CuAg2SbS4 in I-42m, no. 121; WC; B_0 67 GPa